Simulation summary

DFT-LDA gives a (101)-oriented surface of Ir4Al (space group I4/m, No. 87) (t_film = 9.7 Å) (remark: doubtful: it includes the strain energy of another functional's geometry) a surface formation energy of 3.26 J m-2. HSE gives RbIn4I5 (space group I4/m, No. 87) a theoretical direct gap Eg,dir of 2.409 eV. DFT-LDA gives the (110) surface of Ti3RuZn2 (space group P4/mmm) (10.9 Å film) a theoretical band-gap energy of 0.00 eV. r²SCAN predicts that Cd substituting for Ga in Ca3Mg2Ga (space group C2/m) (1 in 6) has a density of states within about 0.4 eV of the Fermi energy of 0.660 states/eV per atom. r²SCAN gives a neutral U monovacancy in UAsSb (space group P4/nmm, No. 129) (cell size N_atoms = 24) (remark: doubtful) a total spin moment ms of the cell of 2.991 μ_B. WC predicts that Al2Te2Se (space group I41md, No. 109) has a V/N of 34.6 Å³/atom. GGA-PBEsol gives TiNb2Mo3 (space group Cmm2, No. 35) a density of states within about 0.2 eV of the Fermi energy of 0.988 states/eV per atom, a modulus of rigidity (Hill average) of 73.88 GPa, an isotropic Young's modulus in the Voigt–Reuss–Hill (VRH) scheme of 198.1 GPa, a ν_VRH of 0.341, a longitudinal sound speed in the polycrystalline material of 5.843 km/s and a transverse wave speed cT in a polycrystalline solid of 2.872 km/s. rVV10 predicts that Sn3Se3S (space group P21/m, No. 11) has a bulk modulus B0 of 33 GPa. GGA-PBEsol gives a neutral Si-on-Pt antisite defect (site 2 of 3) in Ca2MgPt4Si3 (space group P-4m2, No. 115) (cell size N_atoms = 30) a density of states within about 0.4 eV of the Fermi energy of 0.468 states/eV per atom. r²SCAN gives Ga5P3As2 (space group Cm) a lattice parameter along the a axis of 12.98 angstrom, a lattice constant b of 3.914 angstrom and a unit-cell edge length c of 9.587 angstrom. r²SCAN gives In incorporated on the Ag sublattice in FePd9Ag2 (space group P4/mmm, No. 123) (site fraction 1/4) a lattice parameter along the a axis of 3.935 angstrom, a unit-cell edge length c of 11.77 angstrom, an average distance from the dopant site to its 12 nearest neighbors of 2.810 angstrom and a relative change in volume per atom of 0.603 %. r²SCAN+rVV10 predicts that orthorhombic dichromium boride (remark: doubtful: it includes the strain energy of another functional's geometry) has a formation energy of -0.24 eV per atom.